According to r²SCAN, a Cd-on-Si substitution in zircon-type HfSiO4 (1-in-6 replacement) has a total spin moment per cell of 1.999 μB and a max. atomic spin moment m_s of 0.449 μB.
At the HLE17 level, neutral Li in an interstitial position in AgScSrSSe2 [Cmcm, No. 63] (supercell of 36 atoms) shows a calculated largest E_g near the Fermi energy of 1.599 eV and a calculated energy gap between occupied and unoccupied states of 0.000 eV.
According to GGA-PBEsol, a (100)-oriented Rh2KP2 surface [I4/mmm, No. 139] (5.8 Å thick) has a DOS within ~0.2 eV of E_F of 0.733 states/eV per atom.
At the r²SCAN level, Ag2Cu3 [P4/mmm] shows an average volume per atom of 13.8 Å^3/atom.